Calculated properties

When cubic Mo<sub>3</sub>Mn (Pm-3n) is calculated with r2SCAN, the volume is 15 Å³/atom.